{"formula": "amorphous Ga-Zn oxide (Ga:Zn = 1:2)", "case": "O atom (neighbours Ga at 1.87 Å (which has 4 O), Ga at 1.89 Å (4 O), Zn at 2.08 Å (4 O), Zn at 2.10 Å (4 O)), defect-free, quenched sample 7", "xc": "LAK ΔSCF on r2SCAN geometries", "remark": "not checked against measurements; a learned potential made the glass", "core-level O 1s binding-energy shift (relative to its element's mean in the defect-free film) [eV]": 0.91}
{"formula": "amorphous HfO2 on amorphous InGa3Zn2O8", "case": "O atom (bonded to 1 H at 0.98 Å and 2 Hf at 2.11 to 2.18 Å; bonded to the added H; 5.2 Å into the amorphous HfO2 from the interface) at interstitial H (charge +1; 5.7 Å into the amorphous HfO2 from the interface) in a stack", "xc": "PBEsol ΔSCF on HSE06 geometries", "remark": "atoms' shifts narrowly missed their lab check; one small model of the interface; includes a wider rearrangement of the stack", "core-level O 1s binding-energy shift (relative to the same atom without the defect) [eV]": 1.50, "initial-state part of the O 1s shift (relative to the same atom without the defect) [eV]": 0.78, "final-state (screening) part of the O 1s shift (relative to the same atom without the defect) [eV]": 0.72}
{"formula": "amorphous HfO2 on an amorphous InGaZnO4 substrate", "case": "O atom (bonded to 2 Zn at 1.87 to 1.92 Å and 1 In at 2.03 Å; 2.5 Å from the defect's centre; 0.4 Å into the amorphous InGaZnO4 from the interface) at an O vacancy (charge +2; 2.4 Å into the amorphous InGaZnO4 from the interface) in a stack", "xc": "r2SCAN ΔSCF on HSE06 geometries", "remark": "atoms' shifts narrowly missed their lab check; one small model of the interface; includes a wider rearrangement of the stack; atoms move off their sites", "core-level O 1s binding-energy shift (relative to the mean line inside the amorphous InGaZnO4 without the defect) [eV]": -0.13}
{"formula": "bare In0.5Ga0.5As(110)", "case": "O atom (bonded to 2 H, and to Ga of the surface) of intact adsorbed H2O, coverage 0.69 per nm²", "xc": "r2SCAN ΔSCF on r2SCAN+rVV10 geometries", "remark": "not checked against measurements; the alloy is an ordered stand-in", "core-level O 1s binding-energy shift (relative to O bonded to 2 H in gaseous H2O) [eV]": -1.40, "initial-state part of the O 1s shift (relative to O bonded to 2 H in gaseous H2O) [eV]": 2.08, "final-state (screening) part of the O 1s shift (relative to O bonded to 2 H in gaseous H2O) [eV]": -3.48}
{"formula": "Ga2O3 in the amorphous phase", "case": "O atom (neighbours Ga at 1.87 Å (which has 4 O), Ga at 1.91 Å (3 O), Ga at 1.95 Å (5 O); 3.55 Å from the defect) at an O vacancy (charge 0; the missing O was bonded to 4 Ga; nearest metals Ga at 2.0 Å, Ga at 2.1 Å, Ga at 2.3 Å, Ga at 2.3 Å and Ga at 3.1 Å)", "xc": "HSE06 ΔSCF on r2SCAN geometries", "remark": "not checked against measurements; a learned potential made the glass", "core-level O 1s binding-energy shift (relative to its element's mean in the defect-free film) [eV]": -0.32}
{"formula": "amorphous indium-zinc oxide (5:1 In:Zn)", "case": "O atom (neighbours In at 2.10 Å (which has 5 O), In at 2.12 Å (5 O), In at 2.30 Å (6 O), In at 2.31 Å (5 O); 2.43 Å from the defect) at an O vacancy (charge 0; the missing O was bonded to 4 In; nearest metals In at 1.9 Å, In at 2.3 Å, In at 2.5 Å, In at 2.7 Å and Zn at 3.1 Å)", "xc": "r2SCAN ΔSCF", "remark": "not checked against measurements; a learned potential made the glass; it may ionize in a larger cell", "core-level O 1s binding-energy shift (relative to its element's mean in the defect-free film) [eV]": 0.07}
{"formula": "amorphous Al2O3 on β-Ga2O3(-201)", "case": "O atom (bonded to 1 H at 1.00 Å and 2 Al at 1.76 to 1.80 Å; bonded to the added H; 1.2 Å into the amorphous Al2O3 from the interface) at an O vacancy with added H (charge +3; 1.6 Å into the amorphous Al2O3 from the interface) in a stack", "xc": "r2SCAN ΔSCF on HSE06 geometries", "remark": "atoms' shifts narrowly missed their lab check; one small model of the interface; the glass has partly ordered; includes a wider rearrangement of the stack; atoms move off their sites; the passivant doesn't stay bonded at the defect; includes this model's interface dipole", "core-level O 1s binding-energy shift (relative to the mean line inside the β-Ga2O3 without the defect) [eV]": 2.67}
{"formula": "bare Cu(111)", "case": "O atom (in H3OSi; bonded to H and Si) of reacted SiH3(OH) (split into H3OSi (on Cu) and H (on Cu)), coverage 1.14 per nm²", "xc": "PBEsol ΔSCF on r2SCAN+rVV10 geometries", "remark": "not checked against measurements; other products may be lower", "core-level O 1s binding-energy shift (relative to O bonded to H and Si in gaseous SiH3(OH), after adding the adsorbate-free surface's work function) [eV]": -2.70}
{"formula": "amorphous indium-gallium oxide (1:2 In:Ga)", "case": "O atom (of a hydroxyl; neighbours Ga at 1.88 Å (which has 4 O), Ga at 1.91 Å (5 O); H at 0.984 Å; 0.98 Å from the defect) at interstitial H (charge +1; as a hydroxyl; nearest metals Ga at 2.6 Å, Ga at 2.6 Å, Ga at 2.7 Å, Ga at 3.1 Å and In at 3.3 Å)", "xc": "HSE06 ΔSCF on r2SCAN geometries", "remark": "a learned potential made the glass; includes a lasting rearrangement of the glass; without the cell's charged background, about 0.2 eV higher per unit of positive charge", "core-level O 1s binding-energy shift (relative to its element's mean in the defect-free film) [eV]": 1.64}
{"formula": "hydroxylated hexagonal La2O3(0001), with 10.0 OH per nm²", "case": "O atom (bonded to C, and to La of the surface; accepting an H bond from O) of intact adsorbed acetylacetone (enol), coverage 0.83 per nm²", "xc": "PBEsol ΔSCF on r2SCAN+rVV10 geometries", "remark": "its lab check passed, but had no case like this; one of several forms of this termination; the surface is metastable, as it has a lower form; the substrate's O line converged slowly; at best metastable, as a reacted form is lower; a bond of the surface opens; a little less sure, as it converged slowly", "core-level O 1s binding-energy shift (relative to the substrate's own line) [eV]": 2.22}
{"formula": "hydroxylated m-HfO2(-111) termination (per nm²: 2.3 terminal OH, 2.3 μ-OH, 2.3 H2O)", "case": "O atom (bonded to C, and to Hf of the surface; accepting an H bond from O) of intact adsorbed acetylacetone (enol), areal coverage of 0.76 per square nanometer", "xc": "PBEsol ΔSCF on r2SCAN+rVV10 geometries", "remark": "not checked against measurements; at best metastable, as a reacted form is lower", "core-level O 1s binding-energy shift (relative to O bonded to C in gaseous Hacac) [eV]": 0.09}
{"formula": "hydroxylated α-Al2O3(0001) (15.3 bridging OH/nm²)", "case": "surface O atom (bonded to 2 Al, and to Hf of the adsorbate; level with the adsorbate-free surface's top heavy atom; one of 3 alike) beside the adsorbed product of the step O-H* + (O)2HfCl2* → (O)3HfCl* + HCl (earlier: HfCl4 binds at O-H and loses Cl as HCl, then the grafted group loses Cl as HCl to another O-H), areal coverage of 0.73 per square nanometer", "xc": "PBEsol ΔSCF on r2SCAN+rVV10 geometries", "remark": "its lab check passed, but had no case like this; the product may have lower forms", "core-level O 1s binding-energy shift (relative to the substrate's own line) [eV]": 0.16}
{"formula": "amorphous indium-zinc oxide (1:3 In:Zn)", "case": "O atom (of a hydroxyl; neighbours Zn at 2.02 Å (which has 4 O), Zn at 2.06 Å (4 O), In at 2.20 Å (5 O); H at 0.990 Å; 0.99 Å from the defect) at interstitial H (charge +1; as a hydroxyl; nearest metals Zn at 2.4 Å, Zn at 2.4 Å, Zn at 2.6 Å, Zn at 2.6 Å and In at 2.6 Å)", "xc": "HSE06 ΔSCF on r2SCAN geometries", "remark": "a learned potential made the glass; without the cell's charged background, about 0.2 eV higher per unit of positive charge", "core-level O 1s binding-energy shift (relative to its element's mean in the defect-free film) [eV]": 1.91}
{"formula": "rhombohedral LaAlO3", "case": "complex formed by a hafnium atom occupying an aluminum lattice site and interstitial hydrogen (Hf_Al–H_i), charge 0, atom: O with 1 Al at 1.85 Å, 1 Hf at 2.07 Å and 3 La at 2.33 to 3.12 Å, 2.1 Å from the defect", "xc": "HSE06 ΔSCF on r2SCAN geometries", "remark": "such values missed their lab check", "core-level O 1s binding-energy shift (relative to the perfect crystal) [eV]": -0.25}
{"formula": "pristine platinum (111) substrate", "case": "O atom (in C5MoO5; bonded to C; O-C 1.13 Å) of reacted Mo(CO)6 (split into C5MoO5 (on Pt) and CO (on Pt)), areal coverage of 0.94 per square nanometer", "xc": "RPBE ΔSCF on r2SCAN+rVV10 geometries", "remark": "not checked against measurements; other products may be lower; a charge-transfer final state, so the main line may lie higher", "core-level O 1s binding-energy shift (relative to O bonded to C in gaseous hexacarbonylmolybdenum, after adding the adsorbate-free surface's work function) [eV]": -1.48}
{"formula": "amorphous phase of In-Ga-Zn-O with 4:1:1 cation stoichiometry", "case": "O atom (of a hydroxyl; neighbours In at 2.16 Å (which has 6 O), In at 2.23 Å (5 O), In at 2.51 Å (6 O); H at 0.988 Å; 0.99 Å from the defect) at interstitial H (charge +1; as a hydroxyl; nearest metals Ga at 2.6 Å, In at 2.6 Å, In at 2.8 Å, In at 3.0 Å and In at 3.3 Å)", "xc": "LAK ΔSCF on r2SCAN geometries", "remark": "a learned potential made the glass; the structure isn't a minimum in HSE06; includes a lasting rearrangement of the glass; without the cell's charged background, about 0.2 eV higher per unit of positive charge", "core-level O 1s binding-energy shift (relative to its element's mean in the defect-free film) [eV]": 1.47}
{"formula": "HfO2/SiO2 bilayer on (001) silicon", "case": "O atom (bonded to 4 Hf at 2.09 to 2.51 Å; 4.2 Å from the defect's centre; 3.6 Å into the amorphous HfO2 from the SiO2/HfO2 interface nearest the channel's upper face) at an O vacancy (charge +2; 4.5 Å into the amorphous HfO2 from the SiO2/HfO2 interface nearest the channel's upper face) in a stack", "xc": "PBEsol ΔSCF on HSE06 geometries", "remark": "atoms' shifts narrowly missed their lab check; one small model of the interface; includes a wider rearrangement of the stack; a final state kept from drawing electrons into an empty level; includes this model's interface dipole", "core-level O 1s binding-energy shift (relative to the mean line inside the amorphous SiO2 on the channel's upper face without the defect) [eV]": -1.05, "initial-state part of the O 1s shift (relative to the mean line inside the amorphous SiO2 on the channel's upper face without the defect) [eV]": 0.35, "final-state (screening) part of the O 1s shift (relative to the mean line inside the amorphous SiO2 on the channel's upper face without the defect) [eV]": -1.40}
{"formula": "monoclinic ZrO2", "case": "complex formed by a niobium atom occupying a zirconium lattice site and a zirconium vacancy (Nb_Zr–V_Zr), charge -3, atom: O with 2 Zr at 1.93 to 2.02 Å, 2.1 Å from the defect", "xc": "HSE06 ΔSCF on r2SCAN geometries", "remark": "such values missed their lab check", "core-level O 1s binding-energy shift (relative to the same site in the perfect crystal) [eV]": -1.42, "core-level O 1s binding-energy shift (relative to the mean over O's sites in the perfect crystal) [eV]": -1.67}
{"formula": "amorphous In-Ga oxide (In:Ga = 1:1)", "case": "O atom (of a hydroxyl; neighbours Ga at 1.81 Å (which has 4 O), Ga at 1.90 Å (4 O); H at 1.016 Å; 1.02 Å from the defect) at interstitial H (charge -1; as a hydroxyl; nearest metals Ga at 2.4 Å, Ga at 2.6 Å, Ga at 2.6 Å, In at 2.7 Å and In at 3.4 Å)", "xc": "HSE06 ΔSCF on r2SCAN geometries", "remark": "a learned potential made the glass; metals trap two of the electrons, and in HSE06 such forms are almost never as stable as charge +1; without the cell's charged background, about 0.2 eV higher per unit of positive charge", "core-level O 1s binding-energy shift (relative to its element's mean in the defect-free film) [eV]": 1.83}
{"formula": "Hf0.5Zr0.5O2/SiO2 bilayer on (001) silicon", "case": "O atom (bonded to 1 Si at 1.61 Å and 1 Zr at 1.97 Å with an angle of 125°; 5.1 Å from the defect's centre; 2.2 Å into the amorphous SiO2 from the SiO2/Hf0.5Zr0.5O2 interface nearest the channel's lower face) at interstitial H (charge -1; 1.8 Å into the amorphous SiO2 from the SiO2/Hf0.5Zr0.5O2 interface nearest the channel's lower face) in a stack", "xc": "PBEsol ΔSCF on HSE06 geometries", "remark": "atoms' shifts narrowly missed their lab check; one small model of the interface", "core-level O 1s binding-energy shift (relative to the same atom without the defect) [eV]": -0.31, "initial-state part of the O 1s shift (relative to the same atom without the defect) [eV]": -0.36, "final-state (screening) part of the O 1s shift (relative to the same atom without the defect) [eV]": 0.05}
{"formula": "amorphous Al2O3 on an amorphous InGa3Zn2O8 substrate", "case": "O atom (bonded to 1 H at 0.98 Å, 1 Ga at 1.91 Å and 1 Zn at 2.04 Å; bonded to the added H; 1.6 Å into the amorphous InGa3Zn2O8 from the interface) at Sn on Ga's site with added H (charge 0; 1.1 Å into the amorphous InGa3Zn2O8 from the interface) in a stack", "xc": "HSE06 ΔSCF", "remark": "atoms' shifts narrowly missed their lab check; one small model of the interface", "core-level O 1s binding-energy shift (relative to the same atom without the defect) [eV]": 0.89}
{"formula": "amorphous phase of In-Ga-Zn-O with 4:2:3 cation stoichiometry", "case": "O atom (of those within 4 Å) whose 1s level changes most at an O vacancy (charge +2)", "xc": "r2SCAN ΔSCF", "remark": "not checked against measurements; a learned potential made the glass; without the cell's charged background, about 0.2 eV higher per unit of positive charge; some sites aren't minima in HSE06; some sites include a lasting rearrangement of the glass", "core-level O 1s binding-energy shift (relative to its element's mean in the defect-free film, mean over 24 sites) [eV]": 0.43, "core-level O 1s binding-energy shift (relative to its element's mean in the defect-free film, lowest of 24 sites) [eV]": -0.97, "core-level O 1s binding-energy shift (relative to its element's mean in the defect-free film, highest of 24 sites) [eV]": 1.48, "core-level O 1s binding-energy shift (relative to its element's mean in the defect-free film, mean over the 5 sites where it's bonded to 2 In, 1 Ga and 1 Zn) [eV]": 0.67, "core-level O 1s binding-energy shift (relative to its element's mean in the defect-free film, mean over the 3 sites where it's bonded to 3 In) [eV]": -0.03}
{"formula": "amorphous ZrO2 on an amorphous SiO2 substrate", "case": "O atom (bonded to 2 Zr at 1.90 to 2.00 Å with an angle of 120°; 2.4 Å from the defect's centre; 0.2 Å into the amorphous SiO2 from the interface) at interstitial H (charge -1; 2.5 Å into the amorphous SiO2 from the interface) in a stack", "xc": "HSE06 ΔSCF", "remark": "atoms' shifts narrowly missed their lab check; one small model of the interface; includes this model's interface dipole", "core-level O 1s binding-energy shift (relative to the mean line inside the amorphous ZrO2 without the defect) [eV]": -1.08}
{"formula": "amorphous HfO2 on amorphous InGaZn4O7", "case": "O atom (bonded to 1 H at 0.98 Å, 1 Ga at 1.99 Å and 1 In at 2.20 Å; bonded to the added H; 5.3 Å into the amorphous InGaZn4O7 from the interface) at Al on Zn's site with added H (charge +2; 3.6 Å into the amorphous InGaZn4O7 from the interface) in a stack", "xc": "r2SCAN ΔSCF on HSE06 geometries", "remark": "atoms' shifts narrowly missed their lab check; one small model of the interface", "core-level O 1s binding-energy shift (relative to the mean line inside the amorphous InGaZn4O7 without the defect) [eV]": 1.96}